First-principles data

DFT-r2SCAN gives Fe4 Hf5 V1 (P4/mmm) a Fermi-level DOS projected onto Hf 5d orbitals (per eV per Hf atom) of 0.20, a Fermi-level DOS projected onto V 3d orbitals (per eV per V atom) of 0.18 and a Fermi-level DOS projected onto Fe 3d orbitals (per eV per Fe atom) of 0.34.

r²SCAN+rVV10 shifted to the HSE06 gap predicts that Cl2 Eu1 H6 N2 (C2/m) has a refractive index extrapolated to infinite wavelength of 1.57, an optical dielectric constant of 2.47, a refractive index at a wavelength of 589 nm of 1.60, a long-wavelength birefringence of 0.080, a birefringence at 589 nm of 0.101 and an Abbe coefficient of 23.

DFT-r2SCAN predicts that Ag1 Al6 Ga5 (C2/m) has a reflectance at 450 nm of 90 %, a reflectance at 550 nm of 90 %, a reflectance at 633 nm of 90 % and a reflectance at 650 nm of 90 %.

r²SCAN+rVV10 predicts that Cl3 Cs1 Pd1 (Ibam) has a ∂E<sub>g</sub>/∂p of -54.9 meV/GPa, a calculated volumetric deformation potential of the energy gap of 0.74 eV, a calculated direct-gap volume deformation potential a<sub>V</sub> of 0.74 eV and a K of 13.5 GPa.

DFT-r2SCAN predicts that Ga1 Pt1 V6 (Pm-3) has an enthalpy of formation of -0.4 eV per atom.

DFT-r2SCAN predicts that BaCa3Ge2 (Pmc21) has a shear modulus G of 19.2 GPa, a Young's modulus (Y) of 48.5 GPa, a transverse contraction ratio of 0.27, a mass per unit volume of 3.62 g/cm3, a K of 34.2 GPa and a universal elastic anisotropy index of 0.28.

r²SCAN+rVV10 shifted to the HSE06 gap predicts that C12H8BrClN2O4 (P-1) has a refractive index at 589 nm in a direction 38° from the a axis of 1.52, a refractive index for 589 nm light polarised at an angle of 41° to the b-axis of 1.97 and a RI at 589 nm (26° from the c axis) of 2.08.

DFT-HSE06 gives As3 Cs6 In1 (P2<sub>1</sub>/m) a calculated E<sub>g</sub> (direct) of 1.42 eV and a calculated electronic band gap E<sub>g</sub> with SOC included of 1.39 eV.

r²SCAN shifted to the HSE06 gap + spin-orbit coupling gives Bi1 Ga1 Hf2 Pt2 (I-42d) a refractive index extrapolated to infinite wavelength of 4.09, an optical dielectric constant of 16.8, a refractive index at a wavelength of 589 nm of 5.23, a long-wavelength birefringence of 0.004, a birefringence at 589 nm of 0.093 and a direct absorption onset at α = 1 μm⁻¹ of 1.35 eV.

r²SCAN+rVV10 predicts that As1 Cs5 P4 S12 (P4<sub>2</sub>/m) has a sulfur 3p occupation number per atom of 4.7 and a barycentre of the filled part of the S 3p band referenced to the valence band edge E<sub>v</sub> of -2.17 eV.

DFT-r2SCAN predicts that Au1 Cu1 Si2 Y1 (I-4m2) has a zz component of the Y electric-field-gradient tensor in its principal axis system of 0.96 ×10²¹ V/m², a η of the EFG at Y of 0.00, a zz component of the Cu electric-field-gradient tensor in its principal axis system of -1.23 ×10²¹ V/m², a η of the EFG at Cu of 0.00, a magnitude of the Cu quadrupole coupling constant of 6.52 MHz and a highest nuclear quadrupole resonance frequency of copper of 3.26 MHz.

DFT-r2SCAN predicts that Ni1 Pd2 Ti1 (P4/mmm) has an ε<sub>1</sub> at 633 nm of 6.9 and an ε<sub>2</sub> at 633 nm of 48.